Calculated properties

Crystal, Space group, System, Functional, Remark, Shortest Cl-Ru interatomic distance [Å], Shortest Cl-O interatomic distance [Å], Cl–vacancy distance (vacancy on the nearest ideal O site) [Å]
RuO2, P42/mnm, "interstitial Cl, most stable site, Cl takes a site of O and pushes that atom out, Cl next to 3 Ru and 8 O, host O displaced off the lattice sites", DFT (r2SCAN), "run without spin, though r2SCAN would give the crystal moments", 2.20, 2.71, 0.00